IrMnSrAs2 (F222, #22) by PBEsol -> bulk modulus 85 GPa
Mo5ZrC6 (P4/mmm, #123) by PBEsol -> atomic volume 11 A^3/atom
GaPtCaBa (R3m, #160) by PBEsol -> ρλ figure of merit for basal-plane transport 15.80 10⁻¹⁶ Ω m², ρλ along the c-axis 29.70 10⁻¹⁶ Ω m², Poisson's ratio from the Hill-averaged bulk and shear moduli 0.316, aggregate compressional wave velocity VP 2.480 km s⁻¹, vt (polycrystal) 1.285 km s⁻¹, Debye temperature from elastic wave velocities 135.1 K
Pb2Lu2O7 (Fd-3m, #227) by PBEsol (remark: doubtful) -> average high-frequency dielectric constant 5.941, orientationally averaged refractive index in the long-wavelength limit 2.437
half-Heusler ScAuSn (F-43m) by PBEsol (remark: without LO-TO splitting) -> highest optical phonon frequency at Γ 208 cm⁻¹
o-HfO2 (Pca21, #29), uniaxially strained by -2% along [010] by r²SCAN -> minimum optical phonon frequency ω_min at the Γ point (imaginary modes negative) 128.3 cm⁻¹, orientation-averaged phonon thermal conductivity at 300 K 11.81 W m⁻¹ K⁻¹, average κL at 300 K (isotopically pure) 11.85 W m⁻¹ K⁻¹ [experiment: unstrained HfO2 (phase not stated): thermal conductivity 1.73 W/(m K) (ceramic, density 9.0 g/cm3)]
TaLiNa2SSe3 (Cm, #8) by HSE06 (remark: doubtful: it includes the strain energy of another functional's geometry) -> ΔE_mix vs. R3m Li3TaSSe3 and R3m Na3TaSSe3 -3.839 meV atom⁻¹
LuGaO3 (R-3c) by MACE-MPA-0+D3(BJ) (machine-learned potential) -> minimum optical phonon frequency ω_min at the Γ point (imaginary modes negative) -127.1 cm⁻¹